DFT results

compound & space group & system & theory & result \\
\hline
Mg9In4 & I4/m & Mg_In^×, 39-atom host supercell & DFT (r2SCAN) & DOS near EF (about ±0.4 eV) 0.367 states/eV per atom \\
Ba2CuO3 & Immm & - & SCAN & DOS near EF (about ±0.4 eV) 0.121 states/eV per atom \\
rock-salt HfC & Fm-3m & Gd_Hf, substituted fraction x = 1/16 & PBEsol+SOC & DOS near EF (about ±0.4 eV) 0.158 states/eV per atom; total spin magnetic moment of the cell 6.846 Bohr magnetons; largest local magnetic moment (spin contribution) 6.686 Bohr magnetons; largest absolute orbital contribution to an atom's magnetic moment 0.002 Bohr magnetons \\
CaScGa & P4/nmm & N_i^×, 24-atom host supercell & DFT (r2SCAN) & DOS near EF (about ±0.4 eV) 0.635 states/eV per atom \\
211 MAX phase Ti2AlC & - & Li_Al, substituted fraction x = 1/8 & hybrid DFT (HSE06) & DOS near EF (about ±0.4 eV) 0.345 states/eV per atom \\
Zr3Co4Ge2Si2 & Immm & V_Zr^× (12-fold site), 33-atom host supercell & r2SCAN+rVV10 & DOS near EF (about ±0.4 eV) 0.722 states/eV per atom \\
CsAgF3 & Cmmm & V_Cs^×, 30-atom host supercell & DFT (PBEsol) & DOS near EF (about ±0.4 eV) 0.240 states/eV per atom \\
Zr4PtCu & P4/mmm & Au_Pt, substituted fraction x = 1/4 & rVV10 & DOS near EF (about ±0.4 eV) 0.739 states/eV per atom \\